Simulation summary

r²SCAN gives CaZnS<sub>2</sub> [Cmc2<sub>1</sub>] a bulk modulus B<sub>0</sub> of 62 GPa.
HSE06 predicts that BaLaGaReO<sub>6</sub> [P-43m] has a computed E<sub>gap</sub> of 2.25 eV.